Simulation summary

N on O's site in amorphous In-Ga oxide (In:Ga = 2:1), at an O site originally bonded to Ga at 1.83 Å, In at 2.03 Å, In at 2.11 Å
functional: r²SCAN
remark: a learned potential made the glass; not checked against measurements, and a related check on crystals missed; a single hole may be bound too weakly; one site in one model
effective correlation energy U: 0.41 eV